First-principles data

Ga3Al5PAs7 (Pm) was studied in GFN1-xTB (tight binding), where its bulk modulus equals 64 GPa.
Within SevenNet-0 (machine-learned potential), tetragonal Cu<sub>2</sub>Pd<sub>5</sub>Sb (I4/mmm) (remark: doubtful: it relaxed to a cell whose proportions differ from the given one's by over 8%) is found to have a bulk modulus of 162 GPa.
rhombohedral Ni<sub>3</sub>Co<sub>3</sub>W<sub>2</sub> (R32) was studied in MACE-MPA-0 (machine-learned potential), where its bulk modulus equals 273 GPa.
ZnCuS2 (P-4m2) was studied in LDA, where its bulk modulus equals 92 GPa.